DFT (r2SCAN) gives Pt5Ge in C2/m an atomic volume of 15.3 Å³/atom.

DFT (r2SCAN) gives Cs36CrAg17Bi18 in P-1 an atomic volume of 44.5 Å³/atom.

DFT (LDA) gives LiMnN in Pmn21 (remark: the magnetic order is undecided) a magnetic moment per atom of 0.00 μ_B/atom.

r²SCAN+U predicts that SrFe<sub>4</sub>V<sub>2</sub>O<sub>12</sub> in R3m, no. 160 has a heat of formation of -2.13 eV/atom.

DFT (r2SCAN) gives La<sub>2</sub>HfO<sub>5</sub> in P2<sub>1</sub>/c, no. 14 a heat of formation of -3.78 eV/atom.

r²SCAN+rVV10 predicts that YZrIrO<sub>6</sub> in Pca2<sub>1</sub>, no. 29 has an atomic volume of 11.8 Å³/atom.

DFT (r2SCAN) gives BeMnF<sub>6</sub> in C2, no. 5 a largest site-resolved magnetic moment of 2.31 μB, a saturation magnetization of 0.00 T and an energetic preference for ferromagnetism over the lowest-lying alternative ordering of -1 meV per magnetic atom.

DFT (r2SCAN) predicts that SrCaSc<sub>2</sub>O<sub>5</sub> in C2/m, no. 12 has a mass per unit volume of 4.29 g cm⁻³, a formation energy with respect to competing phases of 26 meV/atom and a cohesive energy (E<sub>coh</sub>) of 6.43 eV/atom.

r²SCAN+rVV10 gives Al<sub>2</sub>TeS<sub>4</sub> in P-1, no. 2 a calculated band-gap energy of 2.09 eV.

r²SCAN+rVV10 gives Ag2RhSiSe5 in P21/m a magnetic moment per atom of 0.00 μ_B/atom.

the learned potential PET-MAD, at its own relaxed structure and not DFT's predicts that La<sub>2</sub>SbO<sub>5</sub> in P-1, no. 2 has an equilibrium volume predicted by a machine-learned interatomic potential of 15.94 Å³/atom, a MLFF-predicted E<sub>form</sub> after MLFF relaxation of -2.947 eV/atom and a machine-learned force field energy above the hull of competing phases at MLFF-optimised geometries of 49 meV/atom.

DFT (r2SCAN) predicts that ZnGeO<sub>2</sub> in P1, no. 1 has a heat of formation of -1.44 eV/atom.

DFT (r2SCAN) gives Ti6MnGe in F4132 a magnetic moment per atom of 0.00 μ_B/atom.

DFT (r2SCAN) gives ZnMo<sub>2</sub>O<sub>5</sub> in Immm, no. 71 a magnetic moment per atom of 0.00 μ_B/atom.

r²SCAN+rVV10 predicts that Bi2SnTe6 in P2/c (no spin) has a mass per unit volume of 6.85 g cm⁻³ and a cohesive energy (E<sub>coh</sub>) of 2.78 eV/atom.

DFT (r2SCAN) predicts that Al3Sn2F17 in Cm has a mass per unit volume of 3.45 g cm⁻³, a formation energy with respect to competing phases of 42 meV/atom and a cohesive energy (E<sub>coh</sub>) of 4.73 eV/atom.

r²SCAN+U predicts that Sr<sub>3</sub>Co<sub>2</sub>O<sub>6</sub> in Cmce, no. 64 has a mass per unit volume of 5.25 g cm⁻³ and a formation energy with respect to competing phases of -5 meV/atom.

r²SCAN+rVV10 predicts that Mg<sub>3</sub>Rh<sub>2</sub>Sb<sub>4</sub> in Cc, no. 9 has a mass per unit volume of 6.33 g cm⁻³, a formation energy with respect to competing phases of 160 meV/atom, a cohesive energy (E<sub>coh</sub>) of 3.52 eV/atom and a total density of states (TDOS) at E<sub>F</sub> of 0.43 per eV per atom.

r²SCAN+rVV10 predicts that NiIn<sub>2</sub>Sb<sub>3</sub> in P3, no. 143 has an atomic volume of 28.4 Å³/atom.

r²SCAN+rVV10 predicts that Y<sub>2</sub>PtPS in P6<sub>3</sub>/mmc, no. 194 (NSP calculation) has a mass per unit volume of 7.26 g cm⁻³, a cohesive energy (E<sub>coh</sub>) of 6.13 eV/atom and a total density of states (TDOS) at E<sub>F</sub> of 0.448 per eV per atom.

r²SCAN+rVV10 predicts that BiGa2O5 in Pc has a heat of formation of -1.74 eV/atom.

DFT (r2SCAN) gives SrCdAlF7 in P4mm a magnetic moment per atom of 0.00 μ_B/atom.

r²SCAN+rVV10 predicts that SO<sub>2</sub>F<sub>2</sub> in Fmm2, no. 42 has a magnetic moment per atom of 0.00 μ_B/atom.

DFT (r2SCAN) gives SrSiAs<sub>2</sub> in I-42d, no. 122 a magnetic moment per atom of 0.00 μ_B/atom.